Computed values

Ti$_3$NiS$_6$ (space group R-3, rhombohedral), (11-20) surface, 5.8 Å slab / DFT (r2SCAN) / conduction band minimum below the vacuum level 5.1 eV
scheelite-type CaMoO$_4$ / DFT (r2SCAN) / volumetric mass density 4.253 g/cc / avg. NN distance r$_{NN}$ 1.891 angstrom / lattice parameter along the a axis 5.236 angstrom / lattice constant c 11.39 angstrom / average bond length from Ca to its 8 closest atoms 2.458 angstrom [experiment: density = 4.256 g/cm³ (powellite (scheelite type), 298 K, X-ray density, X-ray diffraction), a = 5.226, c = 11.43 Å (scheelite, 298 K, X-ray diffraction)]
Ag$_2$Al (space group P4/nmm, tetragonal), (101) surface, 11.1 Å slab / hybrid DFT (HSE06) (remark: doubtful: it includes the strain energy of another functional's geometry) / γ$_{surf}$ 0.8 J/m^2
Ru$_2$CoCu (space group P-6m2, hexagonal), (11-20) surface, 6.5 Å slab / HSEsol / computed energy band gap 0.0 eV
zinc-blende ZnPo, neutral zinc self-interstitial, supercell of 32 atoms, under zinc-rich conditions / r²SCAN+rVV10 (remark: doubtful) / E$_f$ 1.7 eV
ZrMo3S7Cl (space group P1), far pair / optB88-vdW (remark: doubtful: it includes the strain energy of another functional's geometry) / pair interaction energy (negative = attractive) 1.590 eV
NaMg2AlSe3S (space group Cm) / MACE-MPA-0 (machine-learned potential) / bulk modulus B 39 GPa
Zn$_2$Cd$_2$STe$_3$ (space group Cmm2, orthorhombic) / Stillinger-Weber (force field) / bulk modulus B 57 GPa
W$_2$IrRh$_5$ (space group Amm2, orthorhombic) / DFT (r2SCAN) / ΔH$_f$ -0.3 eV/atom
Sb$_3$AsS$_6$ (space group P2$_1$/m, monoclinic), nanosheet, thickness 1 layer / r²SCAN+D3(BJ) / conduction band minimum below the vacuum level 4.5 eV
CoPt3 (space group Pm-3m), Cr substituting for Co, 1 in 8 / DFT-LDA (remark: doubtful: it includes the strain energy of another functional's geometry) / energy of substitution -0.3 eV
LaLuW2O8 (space group C2) / WC (remark: doubtful: it includes the strain energy of another functional's geometry) / energy of mixing ΔE$_{mix}$ (reference states: LuWO$_4$ and LaWO$_4$, both in space group C2/c) 16.02 meV per atom